Computed values

Crystal, Space group, Case, Method, Remark, Result
Li + Ti system (two neutral atoms in free space), -, "lowest potential curve found, separated-atom asymptote set to zero", scalar-relativistic MP2, not checked against measurements, E_int at R = 0.3 Å 688.2 eV; E_int at R = 0.35 Å 474.0 eV; E_int at R = 0.4 Å 336.6 eV; E_int at R = 0.45 Å 246.6 eV; E_int at R = 0.5 Å 186.1 eV; E_int at R = 0.6 Å 113.9 eV
"dissociative electron ionisation of an isolated Zr(OH)4 molecule into Zr(OH)3⁺, neutral OH and 2 outgoing electrons", -, -, r²SCAN-D4//ωB97X-D3(BJ), not checked against measurements, 0 K thermochemical threshold energy 11.57 eV
"a 3-atom Au cluster on bare cubic TaN(100), distorted", -, "lowest form found, unreacted with the surface", r²SCAN+rVV10, "this method missed its lab check; the slab's magnetism may be an artefact; a soft, vacancy-free slab, unlike the real crystal", "average adatom–adatom binding energy per atom of the cluster, isolated-adatom reference (positive = attractive) 0.19 eV; energy required to detach a single atom from the cluster onto the bare surface as an isolated adatom 0.32 eV; formation energy per atom with respect to bulk metal 0.37 eV; per-atom atomisation energy of the adsorbed cluster into gas-phase atoms, leaving the clean slab 3.45 eV"
bare Rh(111), -, "surface Rh atom (bonded to 9 Rh, and to S of the adsorbate; 0.1 Å above the adsorbate-free surface's top heavy atom) beside intact adsorbed SOCl2, coverage 1.01 per nm²", PBEsol ΔSCF on r²SCAN+rVV10 geometries, "at best metastable, as a reacted form is lower", binding energy E_b of the rhodium 3d5/2 level with respect to the Fermi energy after calibration to one experimental line 307.25 eV; E_B(Rh 3d5/2) − E_B(substrate Rh 3d5/2) 0.04 eV
antipolar orthorhombic (Pbca) HfO2 with Y on 12.5% of the cation sites and F on 6.25% of the anion sites, -, "stress-free, one quasi-random Hf28Y4O60F4 cell", LDA, not checked against measurements, shortest pseudocubic lattice parameter 5.002 Å; b_pc (a_pc ≤ b_pc ≤ c_pc) 5.057 Å; longest edge of the pseudocubic cell 5.201 Å
gaseous PtI2, -, name: platinum diiodide, ωB97M-V without VV10//ωB97X-D3(BJ), not checked against measurements, "α_iso (static, electronic) 19.6 Å3"
H-covered Si(100)-p(2×1) with all dimers doubly occupied (one H per dimer Si), -, "O atom (in CO2; bonded to C, and to Si of the surface) of reacted CO2 (inserted into a surface Si-Si bond), surface concentration Γ = 0.85 nm⁻²", r²SCAN on r²SCAN+rVV10 geometries, other products may be lower, "ground-state q_Bader(O) -1.40 e; Q_Bader of O (final state, incl. core-hole charge) -0.82 e; Bader electron gain ΔN of the adsorbate in response to core ionization (overestimates the transferred charge) 0.36"
RhAl, Pm-3m, "free-standing 0.84 nm thick (110) film, 4 atomic layers, 300 K, current along [001], by projection on atomic spheres", r2SCAN, -, fraction of the ballistic conductance carried by layer 1 from the top (Al/Rh) 31.2 %; fraction of the ballistic conductance carried by layer 2 from the top (Al/Rh) 18.8 %
baddeleyite-type HfO2, -, "O vacancy, q = -1, S = 1/2, 4-fold coordinated O site with a mean Hf–O distance of 2.20 Å, approximate C1 symmetry", PBEsol on HSE06 geometries, -, total spin-up minus spin-down population of the Hf atoms 0.69 electrons; total spin-up minus spin-down population of the O atoms 0.31 electrons
amorphous Al2O3 on amorphous In3GaZn2O8, -, added F atom (bonded to 1 Zn at 2.07 Å and 1 In at 2.15 Å with an angle of 86°; 4.2 Å into the amorphous In3GaZn2O8 from the interface) at an O vacancy with added 2 F (charge 0; 6.6 Å into the amorphous In3GaZn2O8 from the interface) in a stack, HSE06 ΔSCF, atoms' shifts narrowly missed their lab check; one small model of the interface; includes a wider rearrangement of the stack, "binding energy (BE) of fluorine 1s electrons referred to the top of the valence band of amorphous In3GaZn2O8, calibrated using one measured line 681.47 eV"
the Σ5 (740)/(810)[001] asymmetric tilt grain boundary in fcc Cu, -, -, RPBE, not checked against measurements, ideal work of separation 1.97 J/m^2
C at an interstitial site near the interface between (1-100)-oriented 4H-SiC and its SiO2 overlayer, -, "0.2 Å into the 4H-SiC from interface 1, bonded to 1 C + 1 O at charge +2, bonded to 1 C + 1 O + 1 Si at charge -4", r2SCAN, one site in one model; shallow levels aren't counted; includes a wider rearrangement of the stack; probably a metastable form; its depth differs with its charge, "equilibrium defect charge at E_F − E_V = 0, referenced to the 4H-SiC valence band 2 e; stable charge state at the CBM of 4H-SiC -3 e"
"1,3-cyclohexadiene dissociation (C6H8* → cyclo-CH2CHCHCHCHCH* + H*) on Mo(321)", -, "chd: 1,3-cyclohexadiene", harmonic transition-state theory on RPBE//rev-vdW-DF2, -, "log10 of the forward rate coefficient in s⁻¹ at 200 °C 5.3; log10 of the forward rate coefficient in s⁻¹ at 300 °C 6.6; log10 of the forward rate coefficient in s⁻¹ at 400 °C 7.5; log10(k_rev/s⁻¹) at 300 °C, per site at unit coverages 2.8; log10 of the reactive uptake coefficient per gas-surface collision at T = 300 °C 0.0"
an extra Al atom in amorphous SiBCN with 8% H, -, "charge +1, Fermi level at mid-gap, mean over cells' lowest sites", PBEsol on r²SCAN geometries, not checked against measurements; the glass is a bond-switching model; the guest binds to a flaw of the glass in some cells; the glass settled further in some cells; this method may prefer other sites, solution energy relative to bulk Al -2.05 eV; solution energy relative to a free Al atom -5.86 eV
β-Si3N4, -, "N vacancy paired with a C-for-Si substitution, energetically preferred configuration in each charge state", HSE06, not checked against measurements, relaxation volume ΔV_rel of the 0 charge state -10.1 Å3
In_Sn in a puckered SnSe single layer without substrate, -, -, dielectric-dependent range-separated hybrid r²SCAN, -, equilibrium charge state at midgap -1 e; largest stable q (signed) 1 e; lowest accessible stable charge state q -1 e
N(CH3)3 adsorbate on Al-terminated γ-TiAl (110), -, -, rev-vdW-DF2, this method missed its lab check, energy of adsorption (negative = exothermic) -1.06 eV; formation energy w.r.t. CH4(g) + NH3(g) + H2(g) 1.56 eV
H interstitial in low-density amorphous InGaZnO4 (5.24 g/cm³), -, "sample #6, 168 atoms", DD-PBE0 + transition-state theory with r²SCAN prefactors, "a learned potential made the glass; the activation energy is too high, to judge by measurements", "activation energy for defect diffusion (charge +1, 100–400 °C) 1.42 eV; log10 of the diffusion pre-exponential factor D_0 in cm²/s, charge state +1, 100 to 400 °C -1.6"
reaction 2 PtF6(g) + SiH2I2(g) → Pt2Si(s) + 6 F2(g) + H2(g) + I2(g), -, -, r²SCAN+rVV10//rev-vdW-DF2, "this method missed its lab check, putting depositions too far uphill", "electronic energy change of the reaction, ΔE 15.27 eV; Δ_rG at 200 °C, p_i = 1 bar for every gas 11.99 eV; Δ_rG at 300 °C, p_i = 1 bar for every gas 11.36 eV; Δ_rG at 400 °C, p_i = 1 bar for every gas 10.73 eV"
non-crystalline SiO2 carrying 4.1 Si-CH3 moieties per nm², -, "etch step (*O)3Si(CH3) + HF(g) + H2O(g) → (*O)2SiF(CH3) + *OH + H2O(g) (HF breaking the Si-O back bond, with H2O as the proton's relay), at the Si atom initially coordinated to three O at 1.62, 1.64 and 1.67 Å and one C at 1.85 Å, breaking the 1.62 Å bond, 1.45 nm² supercell", HSE06-D3(BJ)//r²SCAN+rVV10 with a CCSD(T) cluster correction, r2SCAN+rVV10 missed its lab check on barriers; a better way to the gas may need less; may include the release of crowding strain; one patch of a glass that a learned potential made; one site of one small amorphous model, "overall activation energy (maximum energy rise from any state to any later state, desorption included) 1.13 eV"
TiSi2, Cmcm, "H interstitial defect, another low-lying interstitial site, hydrogen adjacent to 2 silicon and 2 titanium atoms, 1.56 Å from the nearest silicon position in the perfect crystal", r2SCAN, -, lowest of the three local vibrational mode energies of H (host atoms fixed) 98 meV; ħω_2 of H in the frozen host (ω_1 ≤ ω_2 ≤ ω_3) 141 meV; highest vibrational mode energy ħω of H (host atoms fixed) 147 meV
Pd2Si, P-62m, V_Pd-V_Si divacancy, r2SCAN, "this method missed its lab check on diffusion in compounds; may depend on the cell's size; the crystal distorts easily, so it may depend on the cell", effective defect formation energy in the stoichiometric compound at 300 °C 2.23 eV
amorphous In-Ga-Zn-O (In:Ga:Zn = 5:1:3), -, "O atom (bonded to 1 In, 1 Ga and 2 Zn; to 1 Ga and 2 Zn without the defect; 2.77 Å from the defect) at interstitial H (charge -1; as H on metal; nearest metals In at 1.8 Å, Ga at 2.0 Å, Ga at 2.6 Å, Zn at 2.8 Å and In at 3.4 Å)", HSE06 on r²SCAN geometries, such values missed their lab check; a learned potential made the glass; usually not the lowest form at this charge, nuclear quadrupole coupling constant C_Q of ¹⁷O -3.20 MHz
regular O atom near the a-Al2O3/a-InGaZn4O7 interface, -, "2.2 Å into the amorphous InGaZn4O7 from interface 1, total charge +1, reaction: O-H → H on another O, sought towards the channel's middle", r2SCAN, one path at one site in one model; not checked against measurements, "activation energy of the forward reaction 0.10 eV; back-reaction barrier, E_b,rev 0.82 eV; energy difference between final and initial states, E_f − E_i -0.72 eV"
Pt(111) with 0.9 O per nm² on its terrace, -, "etch step *Pt + *O → PtO(g) (the Pt is an adatom, and takes O from the terrace), 1.07 nm² cell", transition-state theory on rev-vdW-DF2//r²SCAN+rVV10, not checked against measurements; its electronic state is in doubt; the products lie above the transition state, log10 of the barrier-crossing rate constant in s⁻¹ at 25 °C 4.8; log10 of the barrier-crossing rate constant in s⁻¹ at 250 °C 8.4; log10 of the barrier-crossing rate constant in s⁻¹ at 600 °C 10.3
amorphous In-Ga-Zn oxide (In:Ga:Zn = 2:1:1), -, "In atom (neighbours O at 2.13, 2.20, 2.22, 2.33 and 2.34 Å; H at 1.75 Å; nearest metal Zn at 3.03 Å; 1.75 Å from the defect) at interstitial H (charge -1; as H on metal; nearest metals In at 1.8 Å, Ga at 2.6 Å, Zn at 2.7 Å, Zn at 2.7 Å and In at 2.7 Å)", r2SCAN, "such values missed their lab check, which had only other elements; a learned potential made the glass; usually not the lowest form at this charge; includes a lasting rearrangement of the glass", ¹¹⁵In nuclear quadrupole coupling constant (C_Q) -398 MHz; quadrupolar asymmetry parameter η_Q 0.57
an extra Pt atom in amorphous Ta4N5, -, "relaxed from the largest voids, mean over sites", RPBE on r²SCAN geometries, the same calculation in r2SCAN missed its lab check; a learned potential made the glass; other atoms move most in some hops; some hops end in hardly any well; single hops understate the barrier to diffusion, activation energy of the lowest-barrier elementary jump 1.55 eV; solution energy at the easiest hop's saddle against bulk Pt 1.88 eV
NiHg4, Im-3m, r2SCAN structure, r²SCAN + Boltzmann transport with a constant mean free path, this method missed its lab check, ordinary low-field Hall coefficient R_H at 295 K (negative for electrons) 7.04 ×10⁻¹⁰ m³/C
rutile modification of TiO2, -, "film orientation: (111), biaxial strain: +0.5%, SG: C2/c", r²SCAN+rVV10, not checked against measurements; its symmetry isn't settled, strain energy with respect to the stress-free structure 2.2 meV per formula unit; average in-plane stress (tensile positive) 2.0 GPa
the reaction SiF4* → SiF3* + F* on Si-terminated PtSi(011) (axes b < a < c), -, -, harmonic transition-state theory on RPBE//rev-vdW-DF2, "the reactant is unbound in this method, so this means little", log10 of the forward rate coefficient in s⁻¹ at 200 °C 0.7; log10 of the forward rate coefficient in s⁻¹ at 300 °C 2.6; log10 of the forward rate coefficient in s⁻¹ at 400 °C 3.9
tetragonal (P42/nmc) HfO2 doped with 6.25 at.% Si (cation basis), -, "+2% biaxial strain relative to the polar phase's (001) plane, lowest-energy orientation for this phase, one Hf30Si2O64 SQS cell", LDA, "the same calculation in r2SCAN+rVV10 missed its lab check; the tetragonal cell is distorted, and is tetragonal only on average", "mean static dielectric constant at fixed strain 21.1; zero-frequency out-of-plane permittivity, strain-clamped, with in-plane fourfold axis 23.4; ε_min^S (static, smallest principal value) 17.8; intermediate principal clamped static permittivity ε^S 21.5; largest principal static ε_r at constant strain 24.0"
a-In-Ga-O (cation ratio In:Ga = 3:1), -, "In atom (bonded to 6 O; 2.78 Å from the defect) at an O vacancy holding two H (charge +2; as one H on metal and a hydroxyl; the missing O was bonded to 2 In and 2 Ga; nearest metals Ga at 2.0 Å, In at 2.2 Å, Ga at 2.2 Å, In at 2.7 Å and Ga at 3.4 Å)", HSE06 on r²SCAN geometries, "such values missed their lab check, which had only other elements; a learned potential made the glass", ¹¹⁵In nuclear quadrupole coupling constant (C_Q) 252 MHz